DFT results

formula, system, theory, "nearest-neighbour distance dNN of Fe (neighbour: As), charge 0 [Å]", "distance of the Fe atom from the lattice site, charge 0 [Å]", "nearest-neighbour distance dNN of Fe (neighbour: As), charge -1 [Å]", "distance of the Fe atom from the lattice site, charge -1 [Å]"
luzonite-type Ga3AlAs4, "Fe-on-Al substitution, an ordered alloy", DD-RSH-CAM, 2.47, 0.00, 2.50, 0.00